Computed values

WNiCoCu (No. 216), on the lattice of WRhCoCu by MGGAC (remark: doubtful) -> magnetization M 0.50 μB per atom
C8H6N2O2Te4 (P-1), +1.5% biaxial strain in the (010) plane by rVV10 -> density of states N(E) averaged over approximately EF ± 0.4 eV 0.110 states/eV per atom, E_strain 0.543 meV atom⁻¹, mean in-plane stress σ∥ (positive = tensile) 0.401 GPa
La3YAu4Ge4 (C2/m) by BEEF-vdW -> volume 23.9 Å³ per atom
TiNb₁₁ (No. 71), at 4 GPa by r²SCAN -> a 4.627 Å, b 9.268 Å, cell length c 9.795 Å, mass per unit volume 8.458 g/cm^3, mean NN distance 2.810 Å, smallest first-neighbour distance of titanium 2.842 Å
Mg3Hg2Se5 (I-4m2), +1.5% biaxial strain in the (001) plane by PBEsol -> effective mass of electrons 0.09 m_0
CuCd₂ScTe₄ (No. 121) by PBEsol -> Debye temperature from elastic constants 150.5 K
MgRhSi₂ (No. 11) by r2SCAN-L -> density of states N(E) averaged over approximately EF ± 0.2 eV 0.335 states/eV per atom
CuHg₂TlSe₄ (No. 8) by r²SCAN -> mass per unit volume 7.411 g/cm^3, mean NN distance 2.549 Å, a 15.82 Å, b 4.264 Å, cell length c 7.379 Å, cell angle beta (conventional cell) 117.5 deg
Sr₂Cu₃O₅ (No. 65), +1% biaxial strain in the (010) plane by PBEsol -> volume 13.1 Å³ per atom
Cu₄HgSn (No. 12) by r²SCAN -> average of the 12 shortest interatomic distances from the Hg site 2.839 Å
Pr₂MnIr₂ (No. 12) by r²SCAN -> density of states N(E) averaged over approximately EF ± 0.4 eV 0.962 states/eV per atom, spin polarization near the Fermi level 37.32 %, maximum local spin moment 3.741 μ_B
Ba₂Ca₂Zn₂AsPBi₂ (No. 8) by r²SCAN -> volume 29.5 Å³ per atom
Co2Al2Ge (P-3m1) by PBEsol+DMFT -> maximum long-time d-shell magnetic moment in the paramagnetic phase 0.121 μ_B, max. instantaneous d moment 1.330 μ_B, effective mass enhancement 1.296
Rb2PtC6N6 (P-31m) by PBEsol -> mass per unit volume 2.493 g/cm^3, mean NN distance 1.466 Å, a 7.728 Å, cell length c 6.726 Å, average of the 6 shortest interatomic distances from the Rb site 2.989 Å
Pt4NiGa (Cmmm), spins alternating (110) planes by PBEsol -> magnetization M 0.00 μB per atom
Cs₂NaNbOH₅ (No. 107) by PBEsol -> formation energy from the elements -0.53 eV per atom